PBEsol on r²SCAN geometries run on trigonal Al₃Ni₂ in P-3m1, Sc diffusion via vacancies, on the Al sublattice, in a pair with one Al vacancy (remark: the same calculation in r2SCAN missed its lab check; an upper bound) finished: activation energy for diffusion with a frozen-in vacancy concentration = 0.49 eV
PBEsol on r²SCAN geometries run on V2AlC in P63/mmc, Ni migration by the vacancy mechanism, on Al's site, paired with a vacancy of Al (remark: the same calculation in r2SCAN missed its lab check) finished: activation energy for diffusion with a frozen-in vacancy concentration = 0.98 eV
optB86b-vdW on r²SCAN geometries run on Ti2CN in I41/amd, V migration by the vacancy mechanism, an ordered alloy, on Ti's site, paired with a vacancy of Ti (remark: the same calculation in r2SCAN missed its lab check) finished: activation energy for diffusion with a frozen-in vacancy concentration = 4.13 eV
RPBE on r²SCAN geometries run on cubic AlOs in Pm-3m, In diffusion via vacancies, on the Os sublattice, in a pair with one Os vacancy (remark: the same calculation in r2SCAN missed its lab check; an upper bound) finished: activation energy for diffusion with a frozen-in vacancy concentration = 2.64 eV
PBEsol on r²SCAN geometries run on hexagonal TaN in P-62m, Ir diffusion via vacancies, on the Ta sublattice, in a pair with one Ta vacancy (remark: the same calculation in r2SCAN missed its lab check; may not be converged with the cell's size) finished: activation energy for diffusion with a frozen-in vacancy concentration = 3.58 eV
PBEsol on r²SCAN geometries run on cubic Mo₃Si in Pm-3n, Na diffusion via vacancies, on the Mo sublattice, in a pair with one Mo vacancy (remark: the same calculation in r2SCAN missed its lab check) finished: activation energy for diffusion with a frozen-in vacancy concentration = 2.49 eV
optB86b-vdW on r²SCAN geometries run on ZrB2 in P6/mmm, In migration by the vacancy mechanism, on Zr's site, paired with a vacancy of Zr (remark: the same calculation in r2SCAN missed its lab check; may not be converged with the cell's size) finished: activation energy for diffusion with a frozen-in vacancy concentration = 5.03 eV
PBEsol on r²SCAN geometries run on Pd2Si in P-62m, Ag migration by the vacancy mechanism, on Pd's site, paired with a vacancy of Pd (remark: the same calculation in r2SCAN missed its lab check) finished: activation energy for diffusion with a frozen-in vacancy concentration = 1.43 eV
RPBE on r²SCAN geometries run on NiSi2 in Fm-3m, Au migration by the vacancy mechanism, on Si's site, paired with a vacancy of Si (remark: the same calculation in r2SCAN missed its lab check) finished: activation energy for diffusion with a frozen-in vacancy concentration = 1.34 eV
DFT (r2SCAN) run on hexagonal Ti₅Si₃ in P6₃/mcm, Cd diffusion via vacancies, on the Ti sublattice, in a pair with one Ti vacancy (remark: this method missed its lab check; an upper bound) finished: activation energy for diffusion with a frozen-in vacancy concentration = 2.54 eV
PBEsol on r²SCAN geometries run on hexagonal AlTa₂C in P6₃/mmc, Nb diffusion via vacancies, on the Al sublattice, in a pair with one Al vacancy (remark: the same calculation in r2SCAN missed its lab check) finished: activation energy for diffusion with a frozen-in vacancy concentration = 1.28 eV
RPBE on r²SCAN geometries run on hexagonal NbSi₂ in P6₂22, Na diffusion via vacancies, on the Si sublattice, in a pair with one Si vacancy (remark: the same calculation in r2SCAN missed its lab check) finished: activation energy for diffusion with a frozen-in vacancy concentration = 0.71 eV